Compound & Space group & Functional & Mean distance from the Sc site to its 6 nearest neighbours [Å] \\
\hline
ScSbSTe2 & Pm & DFT (PBEsol) & 2.835 \\
Hf$_2$KO$_6$Sc & C2/m & DFT (PBE) & 2.140 \\
Ge$_2$Sc$_2$SeTe$_4$ & Cm & DFT (PBEsol) & 2.877 \\
ScInO3 & C2/m & DFT (PBEsol) & 2.133 \\